Simulation summary

- glassy O45.45Hf18.18Si18.18N18.18, selenium-for-oxygen substitution (Se(O)): HSE (remark: this method failed its lab check in oxides; a learned potential made the glass) site-to-site standard deviation of the ε(+2/+1) transition level relative to the valence band maximum 0.24 eV, site-to-site standard deviation of the ε(+1/0) transition level relative to the valence band maximum 0.45 eV, site-to-site standard deviation of the ε(+2/0) transition level relative to the valence band maximum 0.28 eV
- Co3Ir [P63/mmc]: r²SCAN lowest volume plasmon energy Ep 23.40 eV
- Fe2Ni6Rh [C2/m]: r²SCAN with spin–orbit coupling magnetocrystalline anisotropy constant 0.22 MJ/m³, E_MCA 0.018 meV per magnetic atom, magnetocrystalline anisotropy field μ₀H_A 0.43 T, κ (magnetic hardness) 0.41, BH_max limit 298 kJ/m³
- Aurivillius-phase Bi2O9W2 [Pbcn], lead-for-bismuth substitution (Pb(Bi)), Δμ at the growth limit of lowest defect ΔHf: r²SCAN with HSE06 band edges energy of formation for net charge +1 with the electron chemical potential at the VBM 0.28 eV
- YMnCoSi2 [I-4m2]: r²SCAN with spin–orbit coupling orbital contribution to the Mn magnetic moment with spins oriented along the c axis 0.016 μB, orbital moment per Mn atom (M ∥ a) 0.021 μB
- NaH2PO4·2H2O [P2_12_12_1]: r²SCAN hole Fröhlich parameter αh 14.5
- MgCrSe2 [P4/mmm]: r²SCAN with spin–orbit coupling orbital contribution to the Cr magnetic moment with spins oriented along the c axis -0.004 μB, orbital moment per Cr atom (M ∥ a) -0.003 μB
- AgIn3P2Te2 [P-4m2], nickel-for-indium substitution (Ni(In)), Wyckoff 1d, x = 0, y = 0, z = 0.5, most favourable chemical potentials for this defect: r²SCAN+rVV10 with HSE06 band edges (remark: further charges may be stable) formation energy (EF = Eg/2) 1.70 eV